Sn5ZnO6 (P4mm) was studied in r2SCAN+D3(BJ), where its V/N equals 17.1 Å^3/atom.